the reactant complex of the gas-phase ligand exchange PtF6 + TiCl4 → PtClF5 + TiCl3F, triplet; ωB97X-D3(BJ); Ti-F internuclear distance for the bond formed in going from reactants to products 1.96 Å; titanium-fluorine bond order from Mayer analysis for the bond that the reaction forms 0.48